With HSE06 on r2SCAN+rVV10 geometries, we obtain for 2H-phase WSe$_{2}$ (P63/mmc) with 12.5% substitution of Nb for W (dopant density 2.0×10²¹ cm⁻³) (layered bulk, neutral dopants in a periodic supercell, undoped r2SCAN+rVV10 lattice parameters, without SOC) (remark: not checked against measurements; unreliable, as the coarse k-mesh may polarize the carriers falsely) a spin splitting of the valence band edge (minority minus majority) of 0.165 eV and a spin splitting of the conduction band edge (minority minus majority) of 0.019 eV.
With HSE06 on r2SCAN geometries, we obtain for In$_{2}$O$_{3}$ (cubic, Ia-3) with a substitutional W content of 9.5×10²⁰/cm³ (3.12% of In lattice sites) (periodic neutral impurity centers of point group 2, first coordination shell of 6 O, pristine r2SCAN lattice vectors, non-SOC calculation) (remark: not checked against measurements; another form is close in energy, and other methods may prefer it; unreliable, as the coarse k-mesh may polarize the carriers falsely) a spin splitting of the valence band edge (minority minus majority) of 0.021 eV and a spin splitting of the conduction band edge (minority minus majority) of 0.154 eV.